Calculated properties

oxidative addition IrCl(CO)2(g) + SiH2Cl2(g) → IrH(SiHCl2)Cl(CO)2(g)
functional: ωB97M-V//ωB97X-D3(BJ)
remark: this method missed its lab check on transition metals' reaction enthalpies
ΔrG(400 °C, 1 bar): -23.8 kJ/mol